When Rh at the Si position (Rh_Si) in beta-silicon nitride (charge -1, spin 1, about C1 symmetry, nucleus: N with 2 Si at 1.66 Å and 1 Rh at 1.99 Å, 1.99 Å from the atom with the most spin) is calculated with DD-PBE0 on HSE06 geometries, the isotropic part of the nitrogen-14 hyperfine tensor is 6.81 MHz, the ¹⁴N dipolar HFCC A_dip (A∥ = A_iso + 2A_dip) is 2.87 MHz, the ¹⁴N quadrupole coupling constant e²qQ/h is -1.65 MHz and the spin-up minus spin-down electron count in the atom's Voronoi cell is 0.133 electrons.

We ran DD-PBE0 on HSE06 geometries on the complex formed by Mg at the Ga position and Mg at the Ga position (Mg_Ga–Mg_Ga) in gallium nitride (charge -1, spin 1/2, about Cs symmetry, nucleus: N with 3 Ga at 1.91 to 1.92 Å and 1 Mg at 2.06 Å, 3.2 Å from the atom with the most spin) and found that its isotropic part of the nitrogen-14 hyperfine tensor is 4.83 MHz, its ¹⁴N dipolar HFCC A_dip (A∥ = A_iso + 2A_dip) is 4.11 MHz, its ¹⁴N quadrupole coupling constant e²qQ/h is -1.37 MHz and its spin-up minus spin-down electron count in the atom's Voronoi cell is 0.076 electrons.

We ran PBEsol on HSE06 geometries on the complex formed by Zn at the Al position and a N vacancy (Zn_Al–V_N) in aluminum nitride (charge -1, spin 1/2, about Cs symmetry, nucleus: N with 4 Al at 1.88 to 1.90 Å, 3.72 Å from the atom with the most spin, mean of 2 alike) and found that its isotropic part of the nitrogen-14 hyperfine tensor is 11.7 MHz, its ¹⁴N dipolar HFCC A_dip (A∥ = A_iso + 2A_dip) is 1.28 MHz, its ¹⁴N quadrupole coupling constant e²qQ/h is -0.21 MHz and its spin-up minus spin-down electron count in the atom's Voronoi cell is 0.030 electrons.

When Fe at the B position (Fe_B) in c-boron nitride (charge 0, spin 5/2, about Td symmetry, nucleus: N with 4 B at 1.54 to 1.57 Å, 3.98 Å from the atom with the most spin, mean of 12 alike) is calculated with r2SCAN on HSE06 geometries (remark: in a test radical the isotropic part was over 25% off the all-electron value), the isotropic part of the nitrogen-14 hyperfine tensor is 0.98 MHz and the ¹⁴N dipolar HFCC A_dip (A∥ = A_iso + 2A_dip) is 0.24 MHz.

We ran DD-PBE0 on HSE06 geometries on Sc at the Si position (Sc_Si) in disilicon dinitride oxide (Cmc2_1, #36) (charge 0, spin 1/2, about C1 symmetry, nucleus: N with 2 Si at 1.75 Å and 1 Sc at 2.19 Å, with the most spin) and found that its isotropic part of the nitrogen-14 hyperfine tensor is 25.9 MHz, its ¹⁴N dipolar HFCC A_dip (A∥ = A_iso + 2A_dip) is 38.7 MHz, its ¹⁴N quadrupole coupling constant e²qQ/h is 5.29 MHz and its spin-up minus spin-down electron count in the atom's Voronoi cell is 0.842 electrons.

When the complex formed by N at the O position and Si at the Al position (N_O–Si_Al) in α-alumina (charge -1, spin 1/2, about C1 symmetry, nucleus: N with 1 Si at 1.68 Å and 3 Al at 1.85 to 1.96 Å, part of the defect, 1.68 Å from the atom with the most spin) is calculated with PBEsol on HSE06 geometries (remark: this charge is never the stable one), the isotropic part of the nitrogen-14 hyperfine tensor is 22.1 MHz, the ¹⁴N dipolar HFCC A_dip (A∥ = A_iso + 2A_dip) is 2.25 MHz, the ¹⁴N quadrupole coupling constant e²qQ/h is 0.95 MHz and the spin-up minus spin-down electron count in the atom's Voronoi cell is 0.042 electrons.

We ran DD-PBE0 on HSE06 geometries on the complex formed by N at the O position and a native Ga interstitial (N_O–Ga_i) in monoclinic gallium oxide (charge +1, spin 1/2, on the O site with 3 Ga at a mean 1.87 Å, about Cs symmetry, nucleus: N with 4 Ga at 1.87 to 1.98 Å, part of the defect, 1.96 Å from the atom with the most spin) (remark: this charge is never the stable one) and found that its isotropic part of the nitrogen-14 hyperfine tensor is -0.77 MHz, its ¹⁴N dipolar HFCC A_dip (A∥ = A_iso + 2A_dip) is 0.10 MHz, its ¹⁴N quadrupole coupling constant e²qQ/h is -1.29 MHz and its spin-up minus spin-down electron count in the atom's Voronoi cell is -0.002 electrons.

When N on C's site next to a vacancy of Si in 3C-SiC (F-43m) (3C polytype, charge -1, spin 1, about C3v symmetry, nucleus: N with 3 Si at 1.77 Å, part of the defect, 3.43 Å from the atom with the most spin) is calculated with r2SCAN on HSE06 geometries (remark: in a test radical the isotropic part was over 25% off the all-electron value), the isotropic part of the nitrogen-14 hyperfine tensor is -1.40 MHz and the ¹⁴N dipolar HFCC A_dip (A∥ = A_iso + 2A_dip) is -0.02 MHz.

We ran PBEsol on HSE06 geometries on the complex formed by N at the O position and N at the O position (N_O–N_O) in anatase titanium dioxide (charge +1, spin 1/2, about Cs symmetry, nucleus: N with 1 N at 1.31 Å and 2 Ti at 1.90 to 1.93 Å, part of the defect, 1.31 Å from the atom with the most spin) (remark: this charge is never the stable one) and found that its isotropic part of the nitrogen-14 hyperfine tensor is 4.01 MHz, its ¹⁴N dipolar HFCC A_dip (A∥ = A_iso + 2A_dip) is 12.5 MHz, its ¹⁴N quadrupole coupling constant e²qQ/h is -3.15 MHz and its spin-up minus spin-down electron count in the atom's Voronoi cell is 0.246 electrons.